When Y,Ta co-doped antipolar orthorhombic Pbca HfO2 with 12.5% Y and 12.5% Ta on the cation sites (σ = 0, single SQS configuration, Hf24Y4Ta4O64) is calculated with HSE06 on r2SCAN+rVV10 geometries (remark: not checked against measurements), the shift of the highest occupied level from its position in the polar Pca2_1 phase, using anion alignment is -0.04 eV and the CBM relative to the polar Pca21 phase's CBM, anion-aligned is -0.16 eV.

We ran HSE06 on r2SCAN+rVV10 geometries on non-polar orthorhombic (Pbcn) HfO2 with Y on 6.25% of the cation sites and F on 3.12% of the anion sites (stress-free, one quasi-random Hf30Y2O62F2 cell) (remark: not checked against measurements) and found that its shift of the highest occupied level from its position in the polar Pca2_1 phase, using anion alignment is -0.30 eV and its CBM relative to the polar Pca21 phase's CBM, anion-aligned is 0.09 eV.

When antipolar orthorhombic (Pbca) ZrO2 with In on 6.25% of the cation sites and Ta on 6.25% of the cation sites (stress-free, one quasi-random Zr28In2Ta2O64 cell) is calculated with HSE06 on r2SCAN+rVV10 geometries (remark: not checked against measurements), the shift of the highest occupied level from its position in the polar Pca2_1 phase, using anion alignment is -0.12 eV and the CBM relative to the polar Pca21 phase's CBM, anion-aligned is -0.15 eV.

We ran HSE06 on r2SCAN+rVV10 geometries on antipolar orthorhombic (Pbca) ZrO2 with Lu on 6.25% of the cation sites and Nb on 6.25% of the cation sites (stress-free, one quasi-random Zr28Lu2Nb2O64 cell) (remark: not checked against measurements) and found that its shift of the highest occupied level from its position in the polar Pca2_1 phase, using anion alignment is -0.13 eV and its CBM relative to the polar Pca21 phase's CBM, anion-aligned is -0.10 eV.

We ran HSE06 on r2SCAN+rVV10 geometries on P42/nmc tetragonal Hf0.5Zr0.5O2, Mn on 6.25% of cation sites, compensating O vacancies on 3.12% of O sites (σ = 0, single SQS configuration, Hf15Zr15Mn2O62) (remark: not checked against measurements) and found that its shift of the highest occupied level from its position in the polar Pca2_1 phase, using anion alignment is 0.13 eV and its CBM relative to the polar Pca21 phase's CBM, anion-aligned is 0.61 eV.

When cobalt-doped Hf0.5Zr0.5O2, monoclinic P21/c polymorph, 3.12% cation-site substitution, 1.56% of O sites vacant as compensation (σ = 0, single SQS configuration, Zr16Hf15CoO63) is calculated with HSE06 on r2SCAN+rVV10 geometries (remark: not checked against measurements), the shift of the highest occupied level from its position in the polar Pca2_1 phase, using anion alignment is 0.03 eV and the CBM relative to the polar Pca21 phase's CBM, anion-aligned is 0.17 eV.

When the antipolar Pbca phase of HfO2 with Cd substituted on 3.12% of the cation sites and 1.56% of the O sites vacant for charge compensation (σ = 0, single SQS configuration, Hf31CdO63) is calculated with HSE06 on r2SCAN+rVV10 geometries (remark: not checked against measurements), the shift of the highest occupied level from its position in the polar Pca2_1 phase, using anion alignment is -0.09 eV and the CBM relative to the polar Pca21 phase's CBM, anion-aligned is 0.06 eV.

We ran HSE06 on r2SCAN+rVV10 geometries on P42/nmc tetragonal HfO2, Cd on 6.25% of cation sites, compensating O vacancies on 3.12% of O sites (σ = 0, single SQS configuration, Hf30Cd2O62) (remark: not checked against measurements; the tetragonal cell is distorted, and is tetragonal only on average) and found that its shift of the highest occupied level from its position in the polar Pca2_1 phase, using anion alignment is -0.09 eV and its CBM relative to the polar Pca21 phase's CBM, anion-aligned is 0.45 eV.

We ran HSE06 on r2SCAN+rVV10 geometries on aluminum–silicon co-doped tetragonal Hf0.5Zr0.5O2 (P42/nmc), on 6.25% and 3.12% of cation sites respectively, with 1.56% of O sites vacant as compensation (σ = 0, single SQS configuration, Zr15Hf14Al2SiO63) (remark: not checked against measurements; the polar phase is strongly distorted; the tetragonal cell is distorted, and is tetragonal only on average) and found that its shift of the highest occupied level from its position in the polar Pca2_1 phase, using anion alignment is 0.07 eV and its CBM relative to the polar Pca21 phase's CBM, anion-aligned is 0.48 eV.

When monoclinic P21/c HfO2 co-doped with La (12.5%) and Nb (12.5%) on the cation sublattice (σ = 0, single SQS configuration, Hf24La4Nb4O64) is calculated with HSE06 on r2SCAN+rVV10 geometries (remark: not checked against measurements), the shift of the highest occupied level from its position in the polar Pca2_1 phase, using anion alignment is 0.09 eV and the CBM relative to the polar Pca21 phase's CBM, anion-aligned is -0.16 eV.

We ran HSE06 on r2SCAN+rVV10 geometries on the P21/c monoclinic phase of Hf0.5Zr0.5O2 with C dopants occupying 3.12% of cation sites (σ = 0, single SQS configuration, Zr16Hf15CO64) (remark: not checked against measurements) and found that its shift of the highest occupied level from its position in the polar Pca2_1 phase, using anion alignment is 0.04 eV and its CBM relative to the polar Pca21 phase's CBM, anion-aligned is 0.06 eV.

When antipolar orthorhombic (Pbca) ZrO2 with Gd on 6.25% of the cation sites, Ce on 3.12% of the cation sites and compensating vacancies on 1.56% of the O sites (stress-free, one quasi-random Zr29Gd2CeO63 cell) is calculated with HSE06 on r2SCAN+rVV10 geometries (remark: not checked against measurements; 4f levels left out), the shift of the highest occupied level from its position in the polar Pca2_1 phase, using anion alignment is -0.10 eV and the CBM relative to the polar Pca21 phase's CBM, anion-aligned is 0.20 eV.

We ran HSE06 on r2SCAN+rVV10 geometries on dysprosium-doped Hf0.5Zr0.5O2, monoclinic P21/c polymorph, 6.25% cation-site substitution, 1.56% of O sites vacant as compensation (σ = 0, single SQS configuration, Hf15Zr15Dy2O63) (remark: not checked against measurements; 4f levels left out) and found that its shift of the highest occupied level from its position in the polar Pca2_1 phase, using anion alignment is 0.05 eV and its CBM relative to the polar Pca21 phase's CBM, anion-aligned is 0.43 eV.